First-principles data

compound  system  theory  remark  result
clean amorphous Al2O3 surface  one impact of a neutral 15 eV Ar atom, incident normally, aim point 0.1 Å from the uppermost atom, O, path passing top-level O at 0.10 Å and Al 0.5 Å below the top at 1.49 Å, slab at 0 K, depth is distance below the host's highest atom, negative above it  r²SCAN molecular dynamics  one trajectory, not a mean; a learned potential made the glass  projectile depth position (t = 1.3 fs) -3.34 Å; projectile depth position (t = 8.9 fs) -2.69 Å; projectile depth position (t = 16.7 fs) -2.04 Å; projectile depth position (t = 23.8 fs) -1.54 Å; projectile depth position (t = 27.8 fs) -1.33 Å; projectile depth position (t = 56.1 fs) -0.69 Å
hydroxylated m-HfO2(-111) slab, 2.3 OH nm⁻² terminal and 2.3 OH nm⁻² bridging, after exchanging 4.6 OH per nm² for F  one impact of a neutral 50 eV Ar atom, normal incidence at 0 K, aimed 0.1 Å off the highest Hf, the path missing an F 0.6 Å above the top by 1.88 Å and an Hf 0.4 Å below the top by 0.10 Å, z measured downward from the host's highest atom, negative above it  r²SCAN molecular dynamics  the pseudopotentials make the closest collision's repulsion too high; one trajectory, not a mean  projectile depth position (t = 26.8 fs) -1.08 Å; projectile depth position (t = 33.7 fs) -1.74 Å; projectile depth position (t = 40.1 fs) -2.39 Å; projectile depth position (t = 46.4 fs) -3.03 Å
clean Si(100)-p(2×2) with buckled dimers  one impact of a neutral 25 eV F atom, incidence: normal, aim offset: 0.1 Å from the highest Si, impact parameters: 0.10 Å (Si, top) and 1.82 Å (Si, 1.4 Å below top), slab: 0 K, depth origin: highest host atom (negative = above)  r²SCAN molecular dynamics  the pseudopotentials make the closest collision's repulsion too low; the slab is thin for this impact; one trajectory, not a mean  projectile depth position (t = 0.6 fs) -3.31 Å; projectile depth position (t = 4.4 fs) -2.68 Å; projectile depth position (t = 8.2 fs) -2.05 Å; projectile depth position (t = 11.8 fs) -1.42 Å; projectile depth position (t = 15.6 fs) -0.94 Å; projectile depth position (t = 21.2 fs) -1.05 Å